First-principles data

amorphous Zr33.33O66.67 (at.%), S atom occupying a Zr site
functional: HSE06
remark: this method missed its lab check; a learned potential made the glass
standard deviation over sites of the vertical level above valence band (charge +1 to 0): 0.27 eV
standard deviation over sites of the vertical level above valence band (charge -1 to 0): 0.41 eV